Calculated properties

Crystal; Theory; Remark; Result
isolated Ni(ads) on biaxially strained Cu(111) (ε = −3%, compressive); DFT (PBEsol); "not checked against measurements; functionals disagree on its spin"; lowest hopping diffusion barrier 0.033 eV
a single Ag adatom on Ir(111) under 1.5% of biaxial tension; DFT (PBEsol); not checked against measurements; lowest hopping diffusion barrier 0.125 eV
a single Pt adatom on Hf(0001); r²SCAN+rVV10; "this method missed its lab check on barriers; the program warned about an electronic state; the slab's magnetism may be an artefact"; lowest hopping diffusion barrier 0.367 eV
single Co adatom on the Mo(110) surface alloy with 25 at.% Ag in the outermost layer; r²SCAN+rVV10; "not checked against measurements; functionals disagree on its spin; the added element's arrangement is assumed"; "lowest hopping diffusion barrier 0.854 eV; Ea for exchange with a surface atom 1.382 eV"
isolated Ni adatom on Pt(111) under 3% biaxial tensile strain; RPBE; not checked against measurements; lowest hopping diffusion barrier 0.248 eV
isolated W_ad on H:Si(100)-(2×1) (one Si–H bond per dimer atom); HSE06//r²SCAN+rVV10; "the same calculation in r2SCAN+rVV10 missed its lab check on barriers; the adatom is metastable, as it's lower once it enters or rearranges the surface; it may sink or react before it hops; it lies within the top layers, so is no ordinary adatom; it has partly or wholly broken a bond of the surface; assumes that the spin changes freely along the path"; lowest hopping diffusion barrier 1.182 eV
a single Al adatom on Ru(0001) under 1.5% of biaxial compression; r²SCAN+rVV10; "not checked against measurements; the program warned about an electronic state"; lowest hopping diffusion barrier 0.170 eV
Pd monomer on Rh(110); r²SCAN+rVV10; "this method missed its lab check on barriers; the slab's magnetism may be an artefact"; "lowest hopping diffusion barrier 0.561 eV; second-lowest directional hopping barrier for surface diffusion 1.376 eV; Ea for exchange with a surface atom 1.019 eV"
a single Mo adatom on Au(111) under 3% of biaxial compression; RPBE; "not checked against measurements; the adatom is metastable, as it's lower once it enters or rearranges the surface"; lowest hopping diffusion barrier 0.023 eV
single Ni adatom on bare CoSi2(111), ending in a Si-Co-Si trilayer; rev-vdW-DF2; the same calculation in r2SCAN+rVV10 missed its lab check on barriers; lowest hopping diffusion barrier 1.651 eV
isolated Ti adatom on Al(111) under 3% biaxial tensile strain; r²SCAN+rVV10; not checked against measurements; "lowest hopping diffusion barrier 0.187 eV; Ea for exchange with a surface atom 0.531 eV"